{"formula": "Cu5Ta", "sg": "P4/mmm", "case": "(101) face, 10.5 Å film", "xc": "r²SCAN", "vacuum work function [eV]": 4.50}
{"formula": "lanthanum dibromide", "case": "substitutional selenium on the bromine site (Se_Br) in a sheet, 1 in 24", "xc": "WC", "remark": "doubtful: the cells may differ in a second way, such as a distortion that only some of them made, so their differences needn't come from the stated change", "vacuum work function [eV]": 4.04}
{"formula": "CuNi", "sg": "I41/amd", "case": "(001) face, 15.7 Å film", "xc": "r²SCAN", "remark": "doubtful", "vacuum work function [eV]": 4.81}
{"formula": "ZnBeGe2As4", "sg": "I-42m", "case": "(100) face, 8.3 Å film", "xc": "PBEsol", "vacuum work function [eV]": 4.57}
{"formula": "Ga4CuY5", "sg": "P4/mmm", "case": "(101) face, 13.7 Å film", "xc": "HSE06", "vacuum work function [eV]": 3.53}
{"formula": "AuCu4", "sg": "I4/m", "case": "(110) surface, 4.1 Å film", "xc": "r²SCAN+SOC", "vacuum work function [eV]": 4.29}
{"formula": "Al2ZnW", "sg": "I-4m2", "case": "(100) face, 7.4 Å film", "xc": "PBEsol", "vacuum work function [eV]": 4.39}
{"formula": "Ga2IrCr", "sg": "Fm-3m", "case": "(110) face, 6.4 Å film", "xc": "LDA", "vacuum work function [eV]": 4.90}
{"formula": "Cu8Sb", "case": "(110) film, about 11 Å thick, with Mn for the outermost Cu", "xc": "r²SCAN", "vacuum work function [eV]": 4.37}
{"formula": "Sn4Au4Cu3Ag", "sg": "C2/m", "case": "(010) face, 13.1 Å film", "xc": "r²SCAN", "remark": "doubtful: the k-mesh, or the interpolation on it, may be too coarse", "vacuum work function [eV]": 4.66}
{"formula": "ε1-Cu3Ge", "sg": "Pmmn", "case": "(001) surface, 9.0 Å film", "xc": "vdW-DF3-opt1", "vacuum work function [eV]": 4.75, "experiment": "Cu3Ge (Pmmn): work function 4.47 eV (epitaxial film on sapphire, average value, Kelvin probe force microscopy)"}
{"formula": "Ti2Nb3Ru5", "case": "(100) film, about 13 Å thick ({211} on the underlying cubic axes), with Al for the outermost Ru", "xc": "PBEsol", "vacuum work function [eV]": 4.35}